First-principles data

At the rev-vdW-DF2 level, an ordered monolayer of the carboxylic acid C11H5F17O2 (R-COOH → RCOO* + ½ H2, R = 1H,1H,2H,2H-perfluorodecyl) on bare Rh(111) (2.68 molecules per nm², 1 per cell) (remark: this kind of calculation missed its lab check; such changes were mostly too negative) shows a change in work function on coating of -0.84 eV.
According to optB88-vdW on rev-vdW-DF2 geometries, an ordered monolayer of the phosphonic acid C11H25O3P (R-PO(OH)2 → RPO3H* + ½ H2, R = undecyl) on clean Ni(111) (3.85 molecules per nm², 1 per cell) (remark: this kind of calculation missed its lab check; such changes were mostly too negative; noisy by about 0.05 eV) has a change in work function on coating of -1.00 eV.
At the optB88-vdW on rev-vdW-DF2 geometries level, an ordered monolayer of the amine C10H6F17N (R-NH2 → RNH2*, R = 1H,1H,2H,2H-perfluorodecyl) on clean Cu(110) (3.72 molecules per nm², 2 per cell) (remark: this kind of calculation missed its lab check; such changes were mostly too negative; noisy by about 0.05 eV; a thicker slab binds a little more weakly) shows a change in work function on coating of -1.12 eV.
According to r²SCAN+rVV10 on rev-vdW-DF2 geometries, an ordered monolayer of the alcohol C4H10O (R-OH → RO* + ½ H2, R = butyl) on clean Pt(111) (3.75 molecules per nm², 1 per cell) (remark: this kind of calculation missed its lab check; such changes were mostly too negative) has a change in work function on coating of -0.95 eV.
At the r²SCAN+rVV10 on rev-vdW-DF2 geometries level, an ordered monolayer of the alcohol C12H26O (R-OH → RO* + H*, R = dodecyl, H* on a surface anion) on bare MgO(100) (3.79 molecules per nm², 1 per cell) (remark: this kind of calculation missed its lab check; such changes were mostly too negative; protons moved, so the layer isn't quite the equation's product) shows a change in work function on coating (the step in the vacuum level, with no band bending) of -0.48 eV.
At the optB88-vdW on rev-vdW-DF2 geometries level, an ordered monolayer of the thiol C6HF5S (R-SH → RS* + ½ H2, R = pentafluorophenyl) on clean Ag(111) (2.78 molecules per nm², 1 per cell) (remark: this kind of calculation missed its lab check; without the metal adatoms that real thiolates bind; such changes were mostly too negative; noisy by about 0.05 eV) shows a change in work function on coating of 0.81 eV.
At the BEEF-vdW on rev-vdW-DF2 geometries level, an ordered monolayer of the thiol C12H23F3S (R-SH → RS* + H*, R = 12,12,12-trifluorododecyl, H* on a surface anion) on bare (10-10) surface of AlN (3.24 molecules per nm², 1 per cell) (remark: this kind of calculation missed its lab check; such changes were mostly too negative) shows a change in work function on coating (the step in the vacuum level, with no band bending) of 0.08 eV.
At the BEEF-vdW on rev-vdW-DF2 geometries level, an ordered monolayer of the phosphonic acid C12H24F3O3P (R-PO(OH)2 → RPO3H* + H*, R = 12,12,12-trifluorododecyl, H* on a surface anion) on bare (10-10) surface of GaN (3.04 molecules per nm², 1 per cell) (remark: this kind of calculation missed its lab check; such changes were mostly too negative; protons moved, so the layer isn't quite the equation's product) shows a change in work function on coating (the step in the vacuum level, with no band bending) of 1.30 eV.
At the rev-vdW-DF2 level, an ordered monolayer of the alcohol C10H5F17O (R-OH → RO* + ½ H2, R = 1H,1H,2H,2H-perfluorodecyl) on clean Ru(0001) (2.65 molecules per nm², 1 per cell) (remark: this kind of calculation missed its lab check; such changes were mostly too negative) shows a change in work function on coating of -0.72 eV.
At the BEEF-vdW on rev-vdW-DF2 geometries level, an ordered monolayer of the carboxylic acid C11H5F17O2 (R-COOH → RCOO* + ½ H2, R = 1H,1H,2H,2H-perfluorodecyl) on clean Al(111) (2.9 molecules per nm², 1 per cell) (remark: this kind of calculation missed its lab check; such changes were mostly too negative; a thicker slab binds a little more weakly) shows a change in work function on coating of 0.37 eV.
According to r²SCAN+rVV10 on rev-vdW-DF2 geometries, an ordered monolayer of the sulfonic acid C4H10O3S (R-SO3H → RSO3* + ½ H2, R = butyl) on clean Ir(111) (4.49 molecules per nm², 2 per cell) (remark: this kind of calculation missed its lab check; such changes were mostly too negative) has a change in work function on coating of -1.64 eV.